Task: estimate the r2SCAN+rVV10 result for CsK₃In₂Cl₆ (C2/m, No. 12).
Answer: Cs 5p PDOS per atom integrated over occupied states 6.0, occupied Cs 5p band center relative to the valence band maximum -7.09 eV, K 3p PDOS per atom integrated over occupied states 6.0, occupied K 3p band center relative to the valence band maximum -12.27 eV, In 5s PDOS per atom integrated over occupied states 1.9 and occupied In 5s band center relative to the valence band maximum -1.93 eV